{"compound": "C4F4S3", "space_group": "P-1", "method": "r2SCAN+D3(BJ)", "min. optical phonon freq. at Γ (imag. as negative) [1/cm]": 36.54}
{"compound": "CaMg2MnSe4", "space_group": "Fmmm", "method": "SCAN+rVV10", "remark": "doubtful: it includes the strain energy of another functional's geometry", "formation energy from the elements [eV per atom]": -1.45}
{"compound": "Be2Zn3S5", "space_group": "R3m", "method": "MN12-SX", "calculated minimum vertical band gap [eV]": 3.886, "reciprocal of the direction-averaged inverse hole effective mass [m₀]": 0.520}
{"compound": "InGa5Al2As8", "space_group": "C2", "system": "at 3 GPa", "method": "HSE06", "first-shell Ga bond distance (max.) [Å]": 2.454, "volume strain εV [%]": -3.807}